First-principles data

Q: What does SG4 give for Cs_Sr in Ru2SrO6 (P-31m) (25% Cs substitution)?
A: The theoretical HOMO-LUMO gap is 0.000 eV.